Calculated properties

AlGaN₅Sc₂Y [Cm, monoclinic] by GGA-PBE => electron band mass 0.37 m₀
Cd₂Mg₂SSeTe₂ [Pmm2, orthorhombic] by LAK => electron band mass 0.20 m₀
Pb2GeSi3N8 [Pm] by GGA-PBE => electron band mass 0.31 m₀
GeO₈SiSnZr [Imm2, orthorhombic] by LDA => electron band mass 0.34 m₀
B₄NP₃ [P-43m, cubic] by GFN1-xTB (tight binding) => electron band mass 0.93 m₀
BrCl₂CsPb perovskite [P4/mmm, tetragonal] by GGA-PBEsol => electron band mass 0.19 m₀
AlGaIn₄N₁₀Sc₄ [Pm, monoclinic] by r²SCAN (remark: doubtful) => electron band mass 0.55 m₀
Mg3ZnCd2O6 [Pm] by r²SCAN => electron band mass 0.26 m₀
ScInAl6N8 [Cm] by WC => electron band mass 0.32 m₀
Br₂Cl₄Rb₂Sn [I4/mmm, tetragonal] by GGA-PBEsol => electron band mass 0.41 m₀
S₄Se₂Sn₃ [P-1, triclinic] by GLLB-SC => electron band mass 0.41 m₀
Al₂As₃Ga₂Sb [Fmm2, orthorhombic] by PBEsol+D3(BJ) (remark: doubtful) => electron band mass 0.05 m₀
MgO₄SiZn [Imma, orthorhombic] by PBE+D3(BJ) => electron band mass 0.34 m₀
BaCaZrTiO6 [F-43m] by LDA+U => electron band mass 0.57 m₀
Mg6TeSeO12 [R-3] by GGA-PBEsol => electron band mass 0.49 m₀
MoO₆W [Pm, monoclinic] by r²SCAN (remark: doubtful) => electron band mass 0.86 m₀
GaInSSe [R3m, rhombohedral] by r2SCAN+D3(BJ) => electron band mass 0.16 m₀
Al2CS [P3m1] by r²SCAN => electron band mass 0.40 m₀
K4BrCl3 [Im-3m] by GGA-PBE => electron band mass 0.39 m₀
BaS₆Sc₂Sr₂ [I4mm, tetragonal] by GGA-PBEsol => electron band mass 1.00 m₀
InAl2AsSb2 [Cm] by r²SCAN => electron band mass 0.09 m₀
Hf₂S₆Zr [C2/m, monoclinic] by TPSS (remark: doubtful) => electron band mass 0.57 m₀
HfO₆Sr₂Zr [I4/m, tetragonal] by WC => electron band mass 0.67 m₀
Li2ZrMoO6 [R-3] by vdW-DF2 => electron band mass 0.65 m₀